Calculated properties

Compound & Symmetry & Case & Method & Formation energy E_f [eV] \\
\hline
La2ZnO2Te2 & P42/nmc & neutral zinc-site vacancy, zinc chemical potential at its upper limit & r2SCAN & 2.4 \\